Computed values

At the RPBE//rev-vdW-DF2 level, Mo(CH2CHCH2)3(CH2CHCH) adsorbed on Mo(110) precovered with 9.1 O per nm² (1.75 nm² cell) (remark: the same calculation in rev-vdW-DF2 missed its lab check on clean surfaces) shows an E_f [reference phases: Mo(s), CH4(g), H2(g)] of 16.17 eV and a change in adsorption energy relative to the clean surface (positive = weaker binding) of 3.51 eV.